Computed values

1. the reaction SiCl2I2* → SiClI2* + Cl* on Si-terminated tetragonal MoSi2(112): r²SCAN+rVV10//rev-vdW-DF2 (remark: the same calculation in rev-vdW-DF2 missed its lab check; an adsorbate has partly split; the path may rise further; the barrier may be far too high, as the path may not begin at the reactant's lowest pose; only an estimate, as no saddle converged) forward activation barrier from the adsorbed reactant 0.45 eV
2. alpha-Al2O3, Mg substitutional on Al, charge 0, spin 1/2, about C1 symmetry, nucleus: O with 4 Al at 1.88 to 2.04 Å, 2.46 Å from the atom with the most spin: r²SCAN on HSE06 geometries ¹⁷O C_Q -1.55 MHz, Voronoi atomic spin population ρ 0.190 electrons
3. aqueous-phase Si–O bond scission in the SiO2 cluster model Si(OSiH3)2F-OSiH3 by HF in the presence of H3PO4, associative mechanism, 3 additional explicit waters, preformed etchant complex at 1 mol/L: LC-ωPBE-D3(BJ)/SMD//B3LYP-D4 (remark: this method missed its lab check; the change with temperature is unreliable) log10 of the reaction rate per bond in 1/s from the Eyring equation at 80 °C with the preassociated etchant complex at 1 M 1.8, log10 of the reaction rate per bond in 1/s from the Eyring equation at 160 °C with the preassociated etchant complex at 1 M 1.7
4. GaInZnO4 (R3m, No. 160), Mg substitutional on Zn, growth conditions chosen to minimise the dopant's formation energy, chemical potentials of -2.87 eV (Mg) and -0.21 eV (Zn) referenced to the elements: r²SCAN with HSE06 band edges (remark: not checked against measurements) defect formation energy of the 0 charge state for E_F at the valence band edge 0.05 eV, defect formation energy with E_F halfway between the VBM and CBM 0.05 eV